Formula, Space group, Case, Method, Average volume per atom [Å³ per atom]
CrCu2Se4, "I-42m, no. 121", -1% uniaxial deformation along [001], rev-vdW-DF2, 21.7